Computed values

[GGA-PBE] Fe2CoNi (1 0 0) (Imm2), 6.2 Å thick layer: N(E) within ~0.2 eV of EF = 0.910 states/eV per atom, spin polarization ratio near the Fermi energy = -64.85 %, largest atomic spin magnetic moment = 2.908 μB
[SevenNet-l3i5 (machine-learned potential)] ordered CdTe0.75S0.25 (P-43m): volume per atom = 33.7 Å3/atom
[PBE+D3(BJ)+SOC] Bi, thin (0001)-oriented layer, thickness ≈ 8 Å: calculated electronic band gap = 0.00 eV
[PBE+D3(BJ)] In5GaSe4S2 (Cm), sheet, 1 layer: energy of cleavage = 0.30 J/m2
[GGA-PBE] WAlN2 (11-20) (P3m1), 7.5 Å thick layer: mean distance to the closest neighbouring atom = 1.891 Å, z_max − z_min of the slab's atomic positions = 6.175 Å, minimum distance between any two atoms = 1.823 Å
[GGA-PBEsol] NaLiTaNbO6 (R3): total (electronic + ionic) dielectric constant = 44.9
[mBJ] B2PN (P-4m2), O substituting for N, 1 in 8 (remark: doubtful): total magnetic moment per cell = 0.258 μB, largest atomic spin magnetic moment = 0.035 μB
[PET-OMAD-S (machine-learned potential)] Al4As2PSb (Pm): shear modulus (VRH average) = 34.48 GPa, Hill-averaged Young's modulus = 87.99 GPa, maximum phonon frequency at Γ (simulation cell) = 396.8 cm^-1, enthalpy of mixing ΔH_mix from the Pmm2 end members Al4As3Sb and Al4P3Sb = 3.509 meV per atom
[MACE-MPA-0 (machine-learned potential)] ordered Hf0.5Zr0.5O2 (1 1 0) (I41/a), 3.6 Å thick layer: γ_surf = 0.83 J/m2
[optB88-vdW] fluorite CaF2, V_F^0, 24-atom supercell, Ca-rich conditions: E_f = 0.70 eV
[GGA-PBE] Ga2SbBi (11-20) (R3m), 4.5 Å thick layer: calculated electronic band gap = 0.77 eV
[DFT-LDA] rock-salt SrO (Fm-3m), (110) surface, 9.1 Å film: electron affinity (EA) = 1.73 eV; vs observed: SrO (Fm-3m): electron affinity = 1 eV
[PBE+D3(BJ)] NbWO4 (P-6m2), Ta_Nb, 1/4 substitution: lattice parameter a = 2.893 Å, lattice parameter c = 9.869 Å, average distance from the impurity site to the 6 nearest atoms = 2.043 Å, change in cell volume per atom = 0.176 %
[PW91] ordered Sn1.5GeSi0.5N4 (Pm), C_N (site 8 of 8), 12.5% C doping: total magnetic moment per cell = 1 μB, largest atomic spin magnetic moment = 0.567 μB
[PET-OMAD-S (machine-learned potential)] LaIn3 (1 1 1) (Pm-3m), 5.4 Å thick layer: γ_surf = 0.69 J/m2
[r2SCAN+rVV10] PbSnO2 (Pmma): calculated electronic band gap = 0.55 eV
[r2SCAN meta-GGA] W3Re (0 1 0) (Immm), 4.4 Å thick layer: mean distance to the closest neighbouring atom = 2.571 Å, z_max − z_min of the slab's atomic positions = 2.169 Å, minimum distance between any two atoms = 2.553 Å
[SCAN] CoRuNi3Si10 (Imm2) (remark: doubtful: it includes the strain energy of another functional's geometry): E_f = -0.41 eV per atom
[DFT-LDA] Ni (Fm-3m): N(E) within ~0.4 eV of EF = 1.643 states/eV per atom, spin polarization ratio near the Fermi energy = -62.80 %, largest atomic spin magnetic moment = 0.637 μB; vs observed: ordered moment = 0.6 μB (fcc, for Ni, 0 K, neutron diffraction)
[PET-MAD-S 1.6+D3(BJ) (machine-learned potential)] ordered CdS0.25Se0.25Te0.5 (Pmm2): E_f = -0.65 eV per atom
[PET-OMAD-S (machine-learned potential)] CuAlSn2O6 (R3), Ga_Al, 1/4 substitution: substitution energy = 2.76 eV
[DFT-LDA] Ti2Sn2MoSe10 (C2): calculated electronic band gap = 0.00 eV
[GGA-PBE] TiSiGe (F222), Nb_Ti (next to 4 Ge and 6 Si), 25% Nb doping: N(E) within ~0.4 eV of EF = 0.313 states/eV per atom
[PBEsol+D3] bridgmanite (MgSiO3) (Pnma), neutral Si vacancy, 40-atom cell: total magnetic moment per cell = 4 μB, largest atomic spin magnetic moment = 0.466 μB